DFT results

formula; system; theory; remark; result
substoichiometric polar Pca2_1 ZrO₂ with uncompensated oxygen vacancies occupying 3.12% of the O sublattice; (001) film, 0% biaxial strain, Zr₃₂O₆₂ supercell, uniform polarization reversal via the tetragonal phase; PBEsol; not checked against measurements; "switching barrier E_b 46.6 meV per formula unit; energy of the polarization-reversed state with respect to the starting state, for a fixed dopant arrangement 0.2 meV per formula unit; spontaneous polarization P_s (half the switched charge along c) 56.8 μC/cm2"
ZrO₂ (polar orthorhombic Pca2₁) doped with Zn on 3.12% of the cation sublattice and charge-balanced by vacancies on 1.56% of O sites; (001)-oriented film at +2% epitaxial strain, biaxial, one Zr₃₁ZnO₆₃ special quasirandom structure, uniform switching through the t-phase; PBEsol; "not checked against measurements; the band's highest image may be no saddle; the tetragonal structure is no minimum here, so the path may pass by others"; switching barrier E_b 29.4 meV per formula unit
strontium- and titanium-codoped wurtzite AlN, with 4.17% and 4.17% of cation sites occupied, respectively; stress-free, single Al₄₄Sr₂Ti₂N₄₈ special quasirandom structure, lowest-barrier path found without constraints for polarization reversal in 48 formula units; HSE06 on r2SCAN+rVV10 geometries; not checked against measurements; switching barrier E_b 77.7 meV per formula unit
calcium- and zirconium-codoped wurtzite AlN, with 8.33% and 8.33% of cation sites occupied, respectively; (0001) film, biaxial strain ε = +3%, one Al₄₀Ca₄Zr₄N₄₈ quasirandom cell, lowest-lying unconstrained +P to −P path found, 48 f.u.; LDA; not checked against measurements; switching barrier E_b 57.5 meV per formula unit
anion-substituted WZ GaN ([P] = 2.08% of anions); Ga₄₈PN₄₇ cell at zero stress, uniform ferroelectric switching through the h-BN-like structure; PBEsol; not checked against measurements; "switching barrier E_b 469.9 meV per formula unit; energy of the polarization-reversed state with respect to the starting state, for a fixed dopant arrangement 0.0 meV per formula unit; spontaneous polarization P_s (half the switched charge along c) 132.7 μC/cm2"
polar Pca2₁ ZrO₂ with cation-site fractions of 6.25% Ba and 12.5% Nb; zero stress, single Zr₂₆Nb₄Ba₂O₆₄ SQS, homogeneous polarization switching via the tetragonal phase; r2SCAN+rVV10; not checked against measurements; "switching barrier E_b 30.0 meV per formula unit; energy of the polarization-reversed state with respect to the starting state, for a fixed dopant arrangement -19.7 meV per formula unit; spontaneous polarization P_s (half the switched charge along c) 53.3 μC/cm2"
gallium- and gadolinium-codoped wurtzite AlN, with 16.7% and 16.7% of cation sites occupied, respectively; stress-free, single Al₃₂Ga₈Gd₈N₄₈ special quasirandom structure, lowest-barrier path found without constraints for polarization reversal in 48 formula units; LDA; not checked against measurements; switching barrier E_b 69.9 meV per formula unit
ZrO₂ (polar orthorhombic Pca2₁) doped with Lu on 6.25% of the cation sublattice and charge-balanced by vacancies on 1.56% of O sites; (001)-oriented film at 0% epitaxial strain, biaxial, one Zr₃₀Lu₂O₆₃ special quasirandom structure, uniform switching through the t-phase; PBEsol; not checked against measurements; "switching barrier E_b 31.8 meV per formula unit; energy of the polarization-reversed state with respect to the starting state, for a fixed dopant arrangement 8.4 meV per formula unit; spontaneous polarization P_s (half the switched charge along c) 49.6 μC/cm2"